When Fe2O3 (R-3c) is measured, the mean surface energy is 1.35 J/m² (300 K). According to r2SCAN meta-GGA, the (01-12) face of α-Fe2O3 has a surface energy of 1.24 J/m².
According to r2SCAN meta-GGA, the (30-2) face of monoclinic Zr6Hf2C5O4 (C2/m, monoclinic) has a surface energy of 1.47 J/m².
At the r2SCAN meta-GGA level, the (221) face of cubic Mo-Ir compound Mo3Ir (Pm-3n, cubic) shows a surface energy of 3.06 J/m².
According to r2SCAN+rVV10, the (10-10) surface of BeTe (P63mc) has a surface energy of 0.65 J/m².
At the r2SCAN meta-GGA level, the (01-14) surface of Tb4Zr2N5 (P-3m1) shows a surface energy of 1.12 J/m².
At the r2SCAN meta-GGA level, the (111) face of cubic PbIr2S4 (lead iridium sulfide) (Fd-3m, cubic) (remark: perhaps lowered by a distortion) shows a surface energy of 0.60 J/m².
According to r2SCAN meta-GGA, the (001) face of triclinic Ni3FeSi2P10 (P-1, triclinic) (non-spin-polarized) has a surface energy of 1.27 J/m².
According to r2SCAN meta-GGA, the (111) surface of Cu15V9O32 (C2/m) has a surface energy of 0.65 J/m².
At the r2SCAN meta-GGA level, the (211) face of cubic Ni4N (nickel nitride) (Pm-3m, cubic) shows a surface energy of 1.95 J/m².
According to r2SCAN+rVV10, the (102) face of orthorhombic CdLaAsSe (Pmmn, orthorhombic) has a surface energy of 0.70 J/m².
According to r2SCAN meta-GGA, the (111) surface of DyOF (F-43m) (remark: may be polar) has a surface energy of 1.26 J/m².
At the r2SCAN+rVV10 level, the (010) surface of CuHgTeBr (Pmma) shows a surface energy of 0.31 J/m².
At the r2SCAN+rVV10 level, the (1-10) face of triclinic W4La12O25Cl10 (P1, triclinic) (remark: may be polar) shows a surface energy of 0.78 J/m².
At the r2SCAN meta-GGA level, the (101) face of tetragonal Ni13Pd5In6N4 (nickel palladium indium nitride) (P4/mmm, tetragonal) (non-spin-polarized) shows a surface energy of 1.42 J/m².
According to r2SCAN+rVV10, the (010) face of wurtzite-derived ZnSiN2 has a surface energy of 2.49 J/m².
At the r2SCAN meta-GGA level, the (01-12) face of rhombohedral Ca2Sr3Ba3Na2B6N12 (R-3m, rhombohedral) (remark: perhaps lowered by a distortion) shows a surface energy of 1.64 J/m².
At the r2SCAN meta-GGA level, the (311) face of LiMgPdSn-type AlCoFeTi (non-spin-polarized) (remark: may be polar) shows a surface energy of 3.40 J/m².
At the DFT (PBEsol) level, the (10-12) surface of W2Co3Si (P63/mmc) (no spin) shows a surface energy of 3.40 J/m².
At the r2SCAN meta-GGA level, the (21-30) face of hexagonal Ba-Ir-Ga compound Ba6IrGa2 (P-62m, hexagonal) (remark: perhaps lowered by a distortion) shows a surface energy of 0.38 J/m².
According to r2SCAN meta-GGA, the (11-1) face of monoclinic Al19Zn20As18P3S20 (Cm, monoclinic) has a surface energy of 0.72 J/m².
According to r2SCAN meta-GGA, the (321) surface of HfMo7 (Im-3m) has a surface energy of 3.05 J/m².
At the r2SCAN meta-GGA level, the (311) face of cubic La-Mg-Co compound LaMgCo4 (F-43m, cubic) shows a surface energy of 1.22 J/m².
According to r2SCAN+rVV10, the (11-20) surface of Ba3MgCdSb2Te2 (R3m) has a surface energy of 0.64 J/m².
According to r2SCAN+rVV10, the (11-20) surface of In4GaAs5 (R3m) has a surface energy of 0.68 J/m².
At the r2SCAN meta-GGA level, the (211) face of cubic Cu24Al7Sb (copper aluminum antimonide) (Pm-3m, cubic) shows a surface energy of 1.51 J/m².
According to r2SCAN meta-GGA, the (10-10) face of rhombohedral La6Cu7Sb8 (lanthanum copper antimonide) (R3, rhombohedral) has a surface energy of 0.91 J/m².
At the r2SCAN meta-GGA level, the (001) face of monoclinic Na2CrO3 (sodium chromium oxide) (Cc, monoclinic) (remark: may be polar) shows a surface energy of 0.66 J/m².
According to r2SCAN meta-GGA, the (11-2) face of monoclinic Lu2O5C (C2/c, monoclinic) has a surface energy of 1.15 J/m².
According to r2SCAN meta-GGA, the (211) surface of Co5SiB2 (I4/mcm) has a surface energy of 2.52 J/m².
According to r2SCAN meta-GGA, the (332) surface of Os3Si4P3 (Im-3m) has a surface energy of 1.67 J/m².
At the r2SCAN meta-GGA level, the (132) face of orthorhombic LuHf2ZrN5 (lutetium hafnium zirconium nitride) (Cmcm, orthorhombic) shows a surface energy of 1.86 J/m².
At the r2SCAN meta-GGA level, the (001) face of monoclinic MoScSrNaO6 (Pc, monoclinic) (remark: may be polar) shows a surface energy of 1.17 J/m².